First-principles data

compound & symmetry & system & method & remark & magnetic moment per atom [μ_B/atom] \\
\hline
RhCo & R3̄m, rhombohedral & uniaxially strained by +2% along [11̄00] & GGA-PBEsol & - & 1.06 \\
MnCdTe₂ & R3m, rhombohedral & - & DFT-LDA & not the ground state & 1.25 \\
CaMnSO2 & P4/mmm & at 4 GPa & DFT-LDA & - & 0.00 \\
Fe4Co3Ni & Pmm2 & +2% biaxial strain in the (010) plane & WC & - & 1.90 \\
L12 NiPt3 & Pm-3m & - & WC & not the ground state; doubtful & 0.30 \\
Ba₂OsAlO₆ & Fm3̄m, cubic & - & HSE & not the ground state & 0.30 \\
NiMn & P4/mmm, tetragonal & uniaxially strained by -1.5% along [001] & GGA-PBE & - & 0.00 \\
OsNi2Sn7 & Fmm2 & - & GGA-PBE & - & 0.00 \\